Computed values

La2Cr3Si [No. 194]; PBEsol; density of states N(E) averaged over approximately EF ± 0.4 eV 1.207 states/eV per atom; G_VRH 39.99 GPa; modulus of elasticity (Hill average) 98.24 GPa; elastic constant C11 110.5 GPa; elastic constant C12 51.36 GPa; elastic constant C13 14.14 GPa